1. clean Ru(0001) vs. amorphous SiO2 with 4.1 OH/nm², initial uptake of pentakis(dimethylamido)tantalum after the inhibitor acetic acid (100 Pa; a layer with a one-molecule gap in each cell wherever it stays), gas-phase precursor at a pressure of 10 Pa: transition-state theory on r2SCAN+rVV10 (no better than guessing on published processes) (remark: this method missed its lab check on sticking probabilities; first steps on ideal surfaces, not a film's selectivity; one patch of a glass that a learned potential made; the slab has a lower form; this approach missed its lab check on selectivity; uptake on Ru(0001) is rough; uptake on SiO2 is rough) lg of the substrate-to-substrate uptake rate ratio, Ru(0001) divided by SiO2, T = 150 °C -19.8, lg of the substrate-to-substrate uptake rate ratio, Ru(0001) divided by SiO2, T = 250 °C -16.4